First-principles data

Within DFT-HSE06, near-interface Ga vacancy in a pseudomorphic Al0.5Ga0.5N/GaN(0001) heterostructure (4.1 Å into the Al0.5Ga0.5N from interface 1, the Ga face, (0001), of GaN against Al0.5Ga0.5N, at a site bonded to 4 N) (remark: one site in one model) is found to have a total spin moment in charge state -2 of 1 Bohr magnetons, a shortest N–N internuclear distance across the vacancy with defect charge q = -2 of 3.52 Å and a maximum Hirshfeld spin moment on a single atom (N), charge state -2 of 0.73 Bohr magnetons.